First-principles data

Q: What does mBEEF give for the point defect Sr_{Ba} (site 1 of 2) in rhombohedral YLa3Ba4Te8 in R-3m, rhombohedral (1 out of 8) (remark: doubtful: it includes the strain energy of another functional's geometry)?
A: The substitution energy is 0.44 eV.

Task: estimate the hybrid DFT (HSE06) result for TaNbS5 in C2.
Answer: theoretical band gap 0.92 eV

Q: What does DFT (LDA) give for the monoclinic Bi5Y6Te(010) surface in C2/m, monoclinic (d_slab = 13.2 Å) (remark: doubtful: it includes the strain energy of another functional's geometry)?
A: The surface energy is 1.23 J/m².

Q: What does MACE-MPA-0 (machine-learned potential) give for tetragonal AlHf4P in I422, tetragonal?
A: The bulk modulus is 148 GPa.

Task: estimate the PET-OMat-S (machine-learned potential) result for the neutral point defect P_{B} in wurtzite boron monophosphide in P63mc, hexagonal (in the boron-rich limit, using a cell of 36 atoms).
Answer: formation energy 3.32 eV

Task: estimate the DFT-PBEsol result for a neutral O interstitial in Mg3Y3Rh2Zn in P31m (27-atom cell, from the pure elements).
Answer: formation energy -4.24 eV

Task: estimate the r²SCAN+rVV10 result for the monoclinic lead(II) titanate(010) surface in C2/m, monoclinic (d_slab = 3.8 Å).
Answer: surface energy 0.55 J/m²

Q: What does r²SCAN+SOC give for the neutral point defect Y_{Al} (14-fold site) in tetragonal Al5Y4La in P4/mmm, tetragonal (calculated in a cell of 40 atoms)?
A: The density of states within about 0.4 eV of the Fermi level is 0.555 states/eV per atom.

Task: estimate the DFT-PBEsol result for the tetragonal Mn3Ba2As2O2(100) surface in I4/mmm, tetragonal (d_slab = 7.8 Å) (remark: not the ground state).
Answer: work function 3.09 eV

Task: estimate the DFT-PBEsol result for the neutral point defect Va_{Ta} in orthorhombic W3Ta2C5 in Amm2, orthorhombic (calculated in a cell of 30 atoms).
Answer: density of states within about 0.4 eV of the Fermi level 0.436 states/eV per atom

Q: What does PET-MAD-S 1.6 (machine-learned potential) give for triclinic InAg4Au in P-1, triclinic?
A: The volume is 18.1 Å³ per atom.

Task: estimate the DFT-PBEsol result for the neutral point defect Sr_{Zn} in monoclinic ZnSr2NSb in P21/m, monoclinic (vs. pure elements, 30 atoms/cell).
Answer: formation energy 1.35 eV

Q: What does DFT (r2SCAN) give for a neutral Ge interstitial in SnGeO2 in P4/nmm (32-atom cell, from the pure elements) (remark: doubtful: it includes the strain energy of another functional's geometry)?
A: The formation energy is 3.97 eV.

Q: What does vdW-DF-cx give for the point defect Cd_{Au} in tetragonal Au2NiSc3 in P4/mmm, tetragonal (1 out of 8) (remark: doubtful: it includes the strain energy of another functional's geometry)?
A: The substitution energy is 1.14 eV.

Task: estimate the WC result for a neutral Ti vacancy (6-fold site) in Ti3Nb3Si4 in Amm2 (30-atom cell).
Answer: density of states within about 0.4 eV of the Fermi level 0.564 states/eV per atom

Q: What does optB88-vdW give for the neutral point defect Va_{Se} (6-fold site) in trigonal Al2Ca2Se5 in P-3m1, trigonal (vs. pure elements, 36 atoms/cell) (remark: doubtful: it includes the strain energy of another functional's geometry)?
A: The formation energy is 4.91 eV.